DFT results

crystal & symmetry & case & theory & remark & result \\
\hline
La$_3$Ir$_7$Cu$_2$ & C2/m & neutral vacant Ir site (7-fold site), 36-site supercell & DFT (r2SCAN) & - & mean outward shift of the defect site's first shell of neighbours 0.012 Å; largest shift of a host atom 0.117 Å \\
MgAu2Sn & P4/mmm & In substituting for Au, 1 in 16 & EV93 & - & density of states within about 0.4 eV of the Fermi level 0.326 states/eV per atom \\
Hf$_4$SnC$_2$Se & P$\bar{6}$m2 & substitutional Cl on the Se site, 1 out of 4 & DFT (PBEsol) & doubtful & substitution energy 0.63 eV \\
MoRh$_4$Pt$_4$(110) surface & I4/mmm & 11.5 Å slab & DFT (r2SCAN) & - & mean distance to the nearest neighbour 2.643 Å; distance between the film's outermost nuclei 9.627 Å; shortest distance between two atoms 2.556 Å \\
alpha-Ga$_4$GeO$_8$ & C2/m & substitutional Mo on the Ga site (4-fold site), 8.33% Mo-doped & DFT (r2SCAN) & - & lattice constant a 12.10 Å; lattice constant b 2.985 Å; lattice constant c 9.539 Å; mean distance from the doped site to its 4 nearest neighbours 1.990 Å; change in volume per atom 0.380 % \\
ZrMnGe & Pnma & (010) surface, 3.7 Å film & DFT (PBEsol) & - & work function 4.08 eV \\
BSe & R3m & sheet, 1 layer & r2SCAN+D3(BJ) & - & cleavage energy 0.30 J/m² \\
Mg$_2$Pt$_9$Sb & P4/mmm & substitutional Cd on the Mg site, 1 out of 8 & DFT (PBEsol) & - & substitution energy 1.61 eV \\
Ti$_3$Ga(100) surface & Pmmn & 9.2 Å slab & r2SCAN+rVV10 & - & surface energy 2.25 J/m² \\
Li$_2$FeBr$_4$ & Cmmm & neutral vacant Br site (4-fold site), supercell size: 28 atoms, reference: pure elements & DFT (r2SCAN) & doubtful: the run may have ended in a false, metastable or unconverged electronic or spin state & formation energy 2.98 eV \\
Cs2ZnP2Se6 & P-1 & Cl substituting for Se (site 1 of 6), 1 in 24 & N12 & - & net spin moment of the cell 1.008 μB; largest spin moment on one atom 0.182 μB \\
ordered InP$_{0.5}$Sb$_{0.5}$(10$\bar{1}$0) surface & P$\bar{3}$m1 & 3.4 Å slab & hybrid DFT (HSE06) & doubtful & work function 4.61 eV \\
Sc3Pt2Ag3 & P-62m & - & DFT (r2SCAN) & - & lattice constant a 7.297 Å; lattice constant c 3.270 Å; density 9.344 g/cm³; mean distance to the nearest neighbour 2.770 Å; mean distance from Sc to its 12 nearest neighbours 3.006 Å \\
BaSrMg2Si2 & P4mm & P substituting for Si (site 2 of 2), 1 in 16 & MACE-MPA-0 (machine-learned potential) & - & substitution energy -1.31 eV \\
La$_4$AlSn$_3$ & Pmm2 & substitutional Ge on the Al site, 1 out of 4 & PET-MAD-S 1.6 (machine-learned potential) & - & substitution energy -0.73 eV \\
Ta$_8$Ge$_5$ & R$\bar{3}$m & - & DFT (PBEsol) & - & density of states within about 0.4 eV of the Fermi level 0.590 states/eV per atom \\
Ni$_6$AuCu$_2$Sn$_3$ & I4/mmm & neutral vacant Ni site (8-fold site), supercell size: 24 atoms, reference: pure elements & DFT (PBEsol) & - & formation energy 0.23 eV \\
ordered In$_{0.2}$Ga$_{0.8}$Sb(100) surface & I$\bar{4}$ & 14.7 Å slab & DFT (r2SCAN) & - & surface energy 0.74 J/m² \\
CaYPS & R3m & - & HISS & - & bulk modulus 72 GPa \\
Nb$_2$Al$_3$(001) surface & C2/m & 14.3 Å slab & optB86b-vdW & - & density of states within about 0.2 eV of the Fermi level 0.776 states/eV per atom \\
Hf$_3$Zr$_6$N & Cmc2$_1$ & - & DFT (r2SCAN) & - & lattice constant a 9.723 Å; lattice constant b 16.95 Å; lattice constant c 5.141 Å; density 8.601 g/cm³; mean distance to the nearest neighbour 2.517 Å; shortest distance between two atoms 2.210 Å \\
Ga$_4$NAs$_2$Sb & I$\bar{4}$2m & - & PET-OMat-S+D3(BJ) (machine-learned potential) & - & bulk modulus 78 GPa \\
ScPd$_6$Bi & P4/mmm & - & DFT (r2SCAN) & - & density of states within about 0.4 eV of the Fermi level 0.382 states/eV per atom \\
Pd$_5$Au & C2/m & neutral vacant Pd site (site 3 of 3), 36-site supercell & DFT (PBEsol) & - & density of states within about 0.4 eV of the Fermi level 1.528 states/eV per atom \\